crystal; system; theory; intrinsic atomic orbital (IAO) charge of the Y atom [e]; avg. IAO charge on a bound SO₄ ligand [e]; average net charge per water ligand from IAO population analysis [e]; intrinsic atomic orbital (IAO) charge of the most positive hydrogen [e]
aqueous [Y(SO4)2(H2O)7]⁻; "capped square antiprismatic, singlet, ligand bound by 2 sulfuryl O; ligand, in any protonation state: sulfate"; ωB97M-V/SMD//B3LYP-D4 with no outer waters; 1.38; -1.56; 0.11; 0.426